First-principles data

Formula & System & Theory & Remark & Result \\
\hline
gas-phase electron–NbF$_{2}$ collision process yielding the NbF⁺ fragment ion, a neutral F atom and 2 free electrons & - & B2GP-PLYP-D3(BJ)//ωB97X-D3(BJ) & not checked against measurements; an electronic state is unsure & thermochemical threshold energy at 0 K 13.98 eV \\
Hf$_{0.5}$Zr$_{0.5}$O$_{2}$, polar orthorhombic phase (Pca21) & ε$_{biax}$ = -2%, (011) film, one Hf$_{16}$Zr$_{16}$O$_{64}$ SQS, monodomain, axes: 1 long, 3 along P (P = 0 in fluorite) & LDA & not checked against measurements & elastic constant C11 463 GPa; elastic constant C22 439 GPa; elastic constant C33 401 GPa; elastic constant C23 153 GPa; elastic constant C13 155 GPa; elastic constant C12 200 GPa \\
CH$_{3}$CHC(O)CHCCC* → CH$_{2}$CHC(O)CHCCC* + H* on Ir(211) & - & rev-vdW-DF2 & this method missed its lab check & activation barrier from the adsorbed reactant 0.53 eV \\
clean Cu(111) & SiH2I2 adsorbed, 0.88 nm² periodic slab model & transition-state theory on rev-vdW-DF2//r2SCAN+rVV10 & this method missed its lab check on desorption; the adsorbed molecule has a nearly broken bond & Arrhenius activation energy of molecular desorption (250 °C) 1.93 eV; log10 of the rate constant of molecular desorption in s⁻¹ (150 °C) -6.5; log10 of the rate constant of molecular desorption in s⁻¹ (250 °C) -2.1; log10 of the rate constant of molecular desorption in s⁻¹ (350 °C) 0.9; log10 of the rate constant of molecular desorption in s⁻¹ (450 °C) 3.0 \\
amorphous Ga-Zn-O with Ga:Zn = 1:2 & 11 non-hydroxyl O atoms (those within 4 Å of the defect) at interstitial H (charge -1; as a hydroxyl; nearest metals Ga at 2.3 Å, Zn at 2.3 Å, Zn at 2.4 Å, Zn at 2.6 Å and Zn at 2.7 Å) & r²SCAN & not checked against measurements; a learned potential made the glass; metals trap two of the electrons, and in HSE06 such forms are almost never as stable as charge +1; includes a lasting rearrangement of the glass; without the cell's charged background, about 0.2 eV higher per unit of positive charge & mean initial-state O 1s binding-energy shift (relative to the same atoms without the defect) -0.30 eV \\
an isolated pair of neutral He and Pt atoms & lowest electronic state found, relative to the separate atoms & scalar-relativistic PBE0 & not checked against measurements & interaction energy (0.35 Å apart) 701.9 eV; interaction energy (0.4 Å apart) 493.9 eV; interaction energy (0.45 Å apart) 353.5 eV; interaction energy (0.5 Å apart) 256.8 eV \\
Mg,Mo-codoped polar orthorhombic ZrO$_{2}$ (Pca2₁) with 3.12% Mg and 3.12% Mo on the cation sites & unstressed, one Zr$_{30}$MgMoO$_{64}$ special quasi-random structure, single-domain, long axis labelled 1, positive 3 along the polarization relative to the fluorite parent phase & HSE & not checked against measurements & elastic constant C44 80 GPa; elastic constant C55 61 GPa; elastic constant C66 101 GPa \\
gaseous ZnMe(OH)⁻ & doublet, anion of: hydroxo(methyl)zinc & ωB97X-D3(BJ) & more diffuse functions might bind the anion more; the ion is at best metastable & Hirshfeld charge on the Zn atom -0.04 e; Hirshfeld charge on the methyl ligand -0.47 e; Hirshfeld charge on the hydroxo ligand -0.48 e; Hirshfeld spin population on the Zn atom 0.65; Hirshfeld spin population on the methyl ligand 0.23; Hirshfeld spin population on the hydroxo ligand 0.12 \\
ferroelectric o-phase (Pca21) Hf$_{0.5}$Zr$_{0.5}$O$_{2}$ (001) layer between two grounded Ti-terminated TiN (111) contacts & 8 cation planes thick, ordered alloy, rock-salt TiN strained to fit the film, abrupt single-domain model, polarization counted from cubic fluorite, with 1/2 O added for each outermost cation at its top interface & r2SCAN+rVV10 & not checked against measurements & difference between the polarities in the two interfaces' mean electron barrier (polarized up minus down) 0.07 eV; energy difference between the polarities (polarized up minus down) 0.16 J/m²; voltage on the top electrode that makes both polarities equally stable (to first order) -0.16 V \\
clean Si(001)-2×1 & reaction PH3(g) → PH2* + H* (dissociative adsorption; PH2 goes to the Si atom and H to the P atom) at the two atoms of one dimer (bare Si and bare P), 2.36 nm² cell & transition-state theory on HSE06-D3(BJ)//r2SCAN+rVV10 & r2SCAN+rVV10 missed its lab check on barriers; a lower path may exist; its electronic state is in doubt; the adsorbed state is at another site & log10 of the rate constant of crossing the barrier in s⁻¹ (from the adsorbed state, 400 °C) 4.2; log10 of the rate constant of crossing the barrier in s⁻¹ (from the adsorbed state, 600 °C) 6.1; log10 of the rate constant of crossing the barrier in s⁻¹ (from the adsorbed state, 800 °C) 7.4; log10 of the rate constant of crossing the barrier in s⁻¹ (from the adsorbed state, 1000 °C) 8.2 \\
Al(CH3CH(CH2)CH3)3 adsorbed on Al-terminated RuAl(100) precovered with 14.9 Al per nm² & periodic surface cell of 1.61 square nanometres & optB88-vdW//rev-vdW-DF2 & the same calculation in rev-vdW-DF2 missed its lab check on clean surfaces; an adsorbed state may be short-lived; the layer is metastable; it binds differently on the clean surface & change in adsorption energy from the clean surface (positive if weaker) 0.27 eV \\
Heusler InZrAu$_{2}$ & crystal structure from r2SCAN & r2SCAN + Boltzmann transport with a constant mean free path & not checked against measurements & transverse orbital magnetoresistance Δρ/ρ (averaged over three axes, with field times mean free path at 100 T nm) 0.37 %; transverse orbital magnetoresistance Δρ/ρ (averaged over three axes, with field times mean free path at 1000 T nm) 8.1 %; longitudinal orbital magnetoresistance Δρ/ρ (averaged over three axes, with field times mean free path at 100 T nm) 0.35 %; longitudinal orbital magnetoresistance Δρ/ρ (averaged over three axes, with field times mean free path at 1000 T nm) 7.2 % \\
N on Si's site with added H near the interface of HfO2/SiO2 on Si0.75Ge0.25(001) strained to Si & 2.7 Å into Si$_{0.75}$Ge$_{0.25}$ from interface 1 (top (001) face of Si$_{0.75}$Ge$_{0.25}$, in contact with SiO$_{2}$) & r²SCAN & one site in one model; not checked against measurements & binding energy (positive if bound) relative to a free H atom (charge 0 before and after) 3.11 eV; binding energy (positive if bound) relative to a free H atom (Fermi level at the VBM of Si0.75Ge0.25) 3.11 eV; binding energy (positive if bound) relative to a free H atom (Fermi level at mid-gap of Si0.75Ge0.25) 3.11 eV; binding energy (positive if bound) relative to a free H atom (Fermi level at the CBM of Si0.75Ge0.25) 2.88 eV \\
gaseous Rh(MeCp)(CO) & name: carbonyl(methylcyclopentadienyl)rhodium & r2SCAN-D4//ωB97X-D3(BJ) & not checked against measurements; lacks the spin-orbit correction & anion vertical detachment energy 1.74 eV \\
clean Ru(0001) & reaction [C6H6N]* + RuCpEt(CO)2 → [C6H6N]Ru(C5H5)Et(CO)* + CO (RuCpEt(CO)2 = dicarbonyl(cyclopentadienyl)(ethyl)ruthenium) at a full inhibitor layer of aniline (bound by aniline → C6H6N* + ½ H2; 1.9 per nm²), 1.57 nm² periodic slab model & r2SCAN+rVV10 & not checked against measurements & transition-state energy (relative to the separated reactants) 0.63 eV; activation barrier (from the adsorbed state) 2.57 eV; reaction energy (from the separated reactants to the adsorbed products) -1.62 eV; reaction energy (from the separated reactants to the separated products) 0.76 eV \\
an isolated pair of neutral Tc and Au atoms & lowest electronic state found, classical scattering by the repulsive part of the potential, by centre-of-mass energy & scalar-relativistic CCSD(T) & not checked against measurements & momentum-transfer cross section (at 100 eV) 5.22 Å² \\
vacant O site in amorphous In–Ga–Zn oxide (In:Ga:Zn = 5:1:3) & 168-atom model no. 4, E$_{F}$ = E$_{CBM}$, chemical potential from ½O$_{2}$ & DD-PBE0 & a learned potential made the glass; not checked against measurements; corrected for the glass's own relaxation & lowest formation energy plus long-range migration barrier (charge +2) 3.99 eV \\
amorphous In-Ga-Zn oxide (In:Ga:Zn = 1:2:1) & O atom (neighbours Ga at 1.83 Å (which has 4 O), Ga at 1.89 Å (4 O), Zn at 1.92 Å (4 O); 2.41 Å from the defect) at an O vacancy (charge 0; the missing O was bonded to 3 Ga; nearest metals Ga at 1.5 Å, Ga at 1.7 Å, Ga at 2.6 Å, Ga at 3.4 Å and Zn at 3.4 Å) & HSE06 on r2SCAN geometries & such values missed their lab check; a learned potential made the glass & quadrupole coupling C_Q of ¹⁷O 5.12 MHz; field-gradient asymmetry η 0.49 \\
amorphous mixed oxide of indium, gallium and zinc in the atomic proportions 3:1:2 & In atom (bonded to 6 O; to 5 O without the defect; 2.59 Å from the defect) at interstitial H (charge -1; as a hydroxyl; nearest metals In at 2.6 Å, In at 2.7 Å, In at 3.0 Å, In at 3.0 Å and In at 3.1 Å) & r²SCAN & not checked against measurements; a learned potential made the glass; the structure isn't a minimum in HSE06; it may ionize in a larger cell; metals trap two of the electrons, and in HSE06 such forms are almost never as stable as charge +1; includes a lasting rearrangement of the glass; without the cell's charged background, about 0.2 eV higher per unit of positive charge; with the core hole its sign may differ & initial-state In 1s binding-energy shift (relative to its element's mean in the defect-free film) 0.40 eV; initial-state In 1s binding-energy shift (relative to the same atom without the defect) 0.10 eV \\
interstitial H in amorphous In-Ga-Zn oxide (In:Ga:Zn = 1:3:6) & mean over sites & DD-PBE0 & a learned potential made the glass; not checked against measurements; some of its traps are shallow in r2SCAN, and may ionise in a larger cell & transition level below conduction band (+1/-1) 0.01 eV; transition level below conduction band (+1/-1, after any downhill hop at each charge) 0.00 eV \\
originally bare rutile-type SnO$_{2}$(110) slab with 7.0 O nm⁻² removed and 2 Cl added in place of each & reaction O(surface) + Cl2(g) → 2 Cl(surface) + 1/2 O2(g), in-plane supercell area: 1.29 nm2 & r2SCAN+rVV10 & not checked against measurements; a rebuilt layer, which a real surface needn't reach; sensitive to the slab's thickness & mean reaction energy (from zero up to this coverage) -0.39 eV \\
an antiparallel bilayer of MoSe2 on WSe2 in AbA BaB stacking & sites lettered from the bottom, anions in capitals, strained to a common lattice & LDA & not checked against measurements & interlayer spacing between the facing atomic planes 3.055 Å; electrostatic potential step (vacuum above minus below) -44.8 mV; interlayer shear mode of rigid layers 19.3 cm-1; interlayer breathing mode of rigid layers 30.2 cm-1 \\
180° domain wall on (100) in polar orthorhombic (Pca21) ZrO$_{2}$ & with the tetragonal pattern reversed and the polar layers shifted by half a cell & r2SCAN+rVV10 & not checked against measurements & theoretical band gap (of a single domain, on the supercell's k-mesh) 4.4 eV; theoretical band gap (with the walls, on the supercell's k-mesh) 4.3 eV; valence band edge relative to a single domain's 0.02 eV; conduction band edge relative to a single domain's -0.05 eV \\
dissociative ionization of gaseous BCl$_{2}$(NH$_{3}$) by electron impact to give BCl$_{2}$ + NH$_{3}$⁺ + 2 e⁻ & - & CCSD(T)//ωB97X-D3(BJ) & not checked against measurements & thermochemical threshold energy at 0 K 11.21 eV \\